First-principles data

Q: What does TASK give for interstitial H near the interface of pseudomorphic Al0.25Ga0.75N on GaN(0001) (5.2 Å into the Al0.25Ga0.75N from interface 2, the N face, (000-1), of GaN against Al0.25Ga0.75N, bonded to 1 Ga + 1 N at charge +1, bonded to 3 Ga at charge -1) (remark: one site in one model; the same calculation in HSE06 missed its lab check)?
A: The transition level above valence band of GaN (+1/-1) is 2.32 eV.

Q: What does HISS give for a Ga dangling bond (backed by three N) near the interface of SiO2 on the polar faces of GaN (0.7 Å into the GaN from interface 1, the Ga face, (0001), of GaN against SiO2) (remark: one site in one model; the same calculation in HSE06 failed its lab check on Si and SiC)?
A: The transition level above valence band of GaN (+1/0) is 3.48 eV.

Task: estimate the HSE06 result for oxygen vacancy near the interface of (0001)-oriented GaN with Al2O3 (interface 2 between GaN (N face, (000-1)) and amorphous Al2O3, 1.1 Å into the Al2O3, 3 Al nearest neighbours) (remark: one site in one model; a nearby site is lower; a lower state of another sort isn't counted; a lower structure may be missing; this method missed its lab check).
Answer: transition level above valence band of GaN (+2/+1) 1.23 eV, transition level below conduction band of GaN (+2/+1) 1.98 eV, transition level above valence band of amorphous Al2O3 (+2/+1) 2.55 eV and transition level below conduction band of amorphous Al2O3 (+2/+1) 2.89 eV